Simulation summary

Within r²SCAN+rVV10, NaAsSe2 (Cc, no. 9) is found to have a ρ of 4.12 g/cm^3, a decomposition energy (negative if stable) of -34 meV/atom and an atomization energy per atom of 3.04 eV per atom.
Within the Bethe-Salpeter equation (on r²SCAN's bands), BNH2 (Pmn21, no. 31) is found to have an E_b^BSE (lowest singlet exciton) of 0.836 eV, an energy offset ΔE of the lowest optically bright exciton from the lowest singlet state of 0.000 meV, a total oscillator strength f_tot of the first bright exciton of 0.18 per nm³ and a singlet–triplet energy gap ΔE_ST of 313.9 meV.